HSEsol predicts that Bi24HfGeO40 [P23] has a volume of 15.7 Å³/atom.

r²SCAN gives Sc4C2Se [No. 166] a volume of 17.1 Å³/atom.